Simulation summary

Calculations on thermal ALD of NbSi2 on Si-terminated NbSi2(10-12) from NbCl5, then SiH3N(CH3)2 (doses: 10 Pa for 2 s then 100 Pa for 10 s, with 5 s purges) with a mean-field microkinetic model on RPBE//rev-vdW-DF2 (worse than guessing on published processes) (remark: this model missed its lab check; some by-products' volatility is assumed; saturation is unsure, as dense layers rebuild the surface; no growth of NbSi2, with solid Si3N4 favoured; that may be false, as this functional puts deposition too far uphill) yield a net Nb growth per cycle at 100 °C of 0.00 atoms/nm², a net Si growth per cycle at 100 °C of 0.00 atoms/nm², a net Nb growth per cycle at 200 °C of 0.00 atoms/nm² and a net Si growth per cycle at 200 °C of 0.0061 atoms/nm².